* KCaF3 (space group Pm-3m): GW (G0W0@PBE) computed band gap 9.76 eV [experimental value: KCaF3 (Pnma): band gap 10.86 eV]